Computed values

ZrPdCuAl (space group P63mc) | r²SCAN | mean interband ε2 from 800 to 2500 nm 24
Ir5La2Si4 (space group Fmmm) | r²SCAN | mean interband ε2 from 800 to 2500 nm 22